## Co_Ru at the Σ3 (112)[1-10] STGB in CsCl-type RuAl, most energetically favourable site, 1 impurity atom per 0.87 nm²
r2SCAN results
remark: the host has moments that may be an artifact
shortest Co-Ru distance from the solute: 2.49 Å
shortest Co-Al distance from the solute: 2.53 Å
Bader charge of the Co solute: -0.68 e
Hirshfeld magnetic moment of the Co solute: 1.36 μB
Voronoi volume of the Co solute: 13.5 Å³

## monoclinic zirconium(IV) oxide (P21/c), O self-interstitial next to a H interstitial, charge +1, at a 3-fold site of O, C1 symmetry, local vibrational mode: the highest of 3, mainly a stretch of O-H
r2SCAN results
share of the mode's kinetic energy (on the defect's H): 0.94
share of the mode's kinetic energy (on an O 0.97 Å from the defect's H): 0.06

## zinc- and silicon-codoped wurtzite GaN, with 16.7% and 16.7% of cation sites occupied, respectively, (0001)-oriented film at -2% biaxial strain, single Ga32Zn8Si8N48 special quasirandom structure
PBEsol results
remark: not checked against measurements
static permittivity perpendicular to c (at fixed strain): 9.97
static permittivity along c (at fixed strain): 11.35

## bare Co(0001), reaction MoO2Cl2 → MoO2Cl* + Cl* at a full inhibitor layer of acetic acid (bound by AcOH → C2H3O2* + ½ H2; 6.8 per nm²), 1.47 nm² cell
rev-vdW-DF2//r²SCAN+rVV10 results
remark: not checked against measurements
reaction energy (from the separated reactants to the adsorbed products): 0.03 eV

## the gas-phase reaction Hf(N(CH3)2)4 → Hf(N(CH3)2)3(CH3N) + CH3
r²SCAN-D4//PBE0-D3(BJ) results
remark: not checked against measurements
reaction enthalpy at 298 K: 301.0 kJ/mol

## InGaZnO4 quenched into the amorphous state at 3 K ps⁻¹, nearest metal to an H on metal at an O vacancy holding two H (charge +2)
LAK ΔSCF on r²SCAN geometries results
remark: not checked against measurements; a learned potential made the glass; some sites include a lasting rearrangement of the glass
scatter (1σ) of the core-level Ga 2p binding-energy shift (over 5 sites where that is Ga): 0.20 eV

## Al2O3-on-In0.5Ga0.5As heterostructure with (110) substrate orientation, O atom (bonded to 2 Al at 1.76 to 1.89 Å and 1 Ga at 2.05 Å; 1.0 Å into the amorphous Al2O3 from the interface) in a stack
HSE06 results
remark: one small model of the interface; the alloy is an ordered stand-in
intrinsic-atomic-orbital (IAO) charge of O (ground state): -0.85 e

## B4 zinc monoxide, O vacancy next to the O vacancy, charge +1, spin 1/2, about C1 symmetry, nucleus: Zn with 3 O at 1.95 to 1.97 Å, 5.58 Å from the atom with the most spin
DD-PBE0 on HSE06 geometries results
remark: this charge is never the stable one; the isotropic part lacks core polarization
isotropic ⁶⁷Zn hyperfine coupling a: 34.4 MHz
axial ⁶⁷Zn hyperfine coupling b (A∥ = a + 2b): 1.54 MHz

## Σ17(530)[001] symmetric tilt grain boundary of fcc gold
r2SCAN results
radius of the largest interstitial hole, to the nearest nucleus: 2.25 Å

## the reaction NiCp2* → Ni(cyclo[CCHCHCHCH])(Cp)* + H* on Ni/Si-terminated NiSi(111) precovered with 1.9 (Cp) per nm², 1.54 nm² cell
harmonic transition-state theory on optB88-vdW//rev-vdW-DF2 results
remark: the same calculation in rev-vdW-DF2 missed its lab check on clean surfaces' barriers; any barrier to entering the layer is left out; may be too fast, as any rise to the separated fragments isn't counted
log10 of the reaction probability per collision from the gas (300 °C, if the layer doesn't block it): 0.0

## hexagonal Pt2B (P63/mmc)
optB88-vdW//rev-vdW-DF2 results
remark: not checked against measurements
harmonic enthalpy of formation at 298 K: -0.162 eV/atom

## the gas-phase reaction Sn(OtBu)4 → Sn(OtBu)3 + OtBu
a collision-limit estimate on ωB97M(2)//PBE0-D3(BJ) results
remark: not checked against measurements
log10 of an upper bound on the high-pressure rate constant in s⁻¹ (200 °C): -16.4
log10 of an upper bound on the high-pressure rate constant in s⁻¹ (300 °C): -9.9
log10 of an upper bound on the high-pressure rate constant in s⁻¹ (400 °C): -5.3

## (101) surface of α-cristobalite SiO2 with a single-silanol density of 4.9 nm⁻², Cl atom (in Cl2HSi; bonded to Si; one of 2 alike) of the adsorbed product of the step O-H* + SiHCl3 → O-SiHCl2* + HCl, surface coverage 0.61 nm⁻²
PBEsol ΔSCF on r²SCAN+rVV10 geometries results
remark: its lab check passed, but had no case like this; the product may have lower forms
core-level Cl 2p3/2 binding energy (from the vacuum level of the adsorbate-free surface, calibrated to one measured line): 206.42 eV

## an interstitial O2 molecule in amorphous In-Ga-Zn oxide (In:Ga:Zn = 10:1:1), at a site beside a void where it rests at charge 0 as a triplet O2 molecule, with O bonded to In at 2.64 Å, and O bonded to no metal
DD-PBE0 results
remark: a learned potential made the glass; not checked against measurements, and a related check on crystals missed; one site in one model; includes a lasting rearrangement of the glass
transition level below conduction band (0/-2): 0.83 eV
transition level below conduction band (-1/-2): 0.88 eV

## gas-phase ion-pair formation e⁻ + IrCp(CO)(NH3) → IrCp(NH3)⁻ (rearranged) + CO⁺ + e⁻
B2GP-PLYP-D3(BJ)//ωB97X-D3(BJ) results
remark: not checked against measurements; spin-contaminated
thermochemical threshold energy at 0 K: 17.06 eV

## SiO2 on Si(001) (model 4), O atom (bonded to 2 Si at 1.63 to 1.64 Å with an angle of 138°; 3.4 Å from the defect's centre; 0.1 Å into the Si from the interface) at a Si dangling bond (backed by three Si, a centre of the Pb family) (charge -1; 1.1 Å into the Si from the interface) in a stack
PBEsol ΔSCF on HSE06 geometries results
remark: atoms' shifts narrowly missed their lab check; one small model of the interface; includes this model's interface dipole
core-level O 1s binding-energy shift (relative to the mean line inside the amorphous SiO2 without the defect): -1.72 eV
initial-state part of the O 1s shift (relative to the mean line inside the amorphous SiO2 without the defect): -0.44 eV
final-state (screening) part of the O 1s shift (relative to the mean line inside the amorphous SiO2 without the defect): -1.28 eV